r²SCAN run on a-In–Ga–Zn–O with cation ratio In:Ga:Zn = 2:3:1, O atom (bonded to 1 In, 1 Ga and 1 Zn; to 2 In, 1 Ga and 1 Zn without the defect; 3.58 Å from the defect) at an O vacancy (charge +2; the missing O was bonded to 1 In, 1 Ga and 1 Zn; nearest metals In at 2.8 Å, Zn at 2.9 Å, Ga at 3.1 Å, In at 3.3 Å and Ga at 3.5 Å) (remark: not checked against measurements; a learned potential made the glass; includes a lasting rearrangement of the glass; without the cell's charged background, about 0.2 eV higher per unit of positive charge; with the core hole its sign may differ) finished: initial-state O 1s binding-energy shift (relative to its element's mean in the defect-free film) = -0.05 eV, initial-state O 1s binding-energy shift (relative to the same atom without the defect) = 0.28 eV
PBEsol on r²SCAN+rVV10 geometries run on Ruddlesden-Popper phase Ba3Zr2O7, (001) thin film, 0% in-plane biaxial strain, I4/mmm, ideal Ruddlesden-Popper setting with a ≤ b (remark: not checked against measurements; functionals give different space groups) finished: mean Born effective charge of O along a = -2.83 e, mean Born effective charge of O along b = -2.83 e, mean Born effective charge of O along c = -2.83 e
HSE run on tantalum ad-atom on a single freestanding sheet of 2H-phase WSe2 (remark: the same atoms are lower as another defect; such sites, shapes and spins missed their lab check) finished: net spin moment (charge +1) = 0.0 μB, distance from the Ta atom to its nearest neighbour, Se (charge +1) = 2.41 Å, height of the Ta atom above the sheet's outer atomic plane (charge +1) = 0.19 Å, Bader charge of the Ta atom (charge +1) = 1.23 e, net spin moment (charge 0) = 1 μB, distance from the Ta atom to its nearest neighbour, Se (charge 0) = 2.42 Å
PBE0-D3(BJ) run on gas-phase reaction HfCl4 → HfCl3 + Cl (remark: not checked against measurements) finished: bond dissociation enthalpy at 298 K = 499.5 kJ/mol, reaction entropy at 298 K and 1 bar = 144 J/(mol K)
rev-vdW-DF2 run on substitutional Pd impurity at a lattice site 2.2 Å beneath the (111) surface of Ir finished: height of Pd above the clean surface's top atoms = -2.19 Å, displacement of Pd from the lattice site = 0.01 Å, distance from Pd to the nearest Ir = 2.73 Å, Bader charge of Pd = 0.05 e, largest displacement of a host atom = 0.05 Å
r²SCAN run on cubic SrTiO3 [Pm-3m], Ru on Sr's site finished: distance from the Ru atom to its nearest neighbour, O (charge -2) = 2.10 Å, displacement of the Ru atom from the lattice site (charge -2) = 1.65 Å
transition-state theory on rev-vdW-DF2//r²SCAN+rVV10 run on clean NiSi(010) (Pnma setting, b the shortest axis), RuO4 adsorbed, 1.13 nm² slab cell, gas phase at 10 Pa (remark: not checked against measurements; its electronic state is in doubt; the adsorbed molecule has a nearly broken bond; the slab has a lower form) finished: log10 of the equilibrium fractional coverage by the intact molecule, ignoring reactions (250 °C) = 0.0
HSE06 on r²SCAN+rVV10 geometries run on M-phase (P21/c) HfO2 (-101) film with 8 layers of metal ions and vacuum on both sides, +3% equibiaxial strain, adsorbate-free (remark: not checked against measurements) finished: surface energy (mean of both faces, relative to the equally strained crystal) = 1.33 J/m2, energy relative to the bulk monoclinic (P21/c) phase without strain = 460.8 meV per cation, energy of the equally strained crystal that it was cut from relative to the bulk monoclinic (P21/c) phase without strain = 78.8 meV per cation, magnitude of the difference between its faces' vacuum levels = 0.00 eV